Q: What does PBEsol give for GaHg2AgSe4 (I-42m, No. 121)?
A: The formation energy is -0.30 eV atom⁻¹.

Q: What does vdW-DF2 give for InTi2C (R3m, No. 160)?
A: The DOS within ~0.2 eV of E_F is 0.377 states/eV per atom and the avg. Fermi velocity v_F is 3.791 10⁵ m/s.

Q: What does PBEsol give for RhIr5 (P4/mmm, No. 123)?
A: The atomic volume is 14.0 Å3/atom.

Q: What does HSE06 give for SnInV4C2 (P-6m2, No. 187)?
A: The formation energy is -0.44 eV atom⁻¹.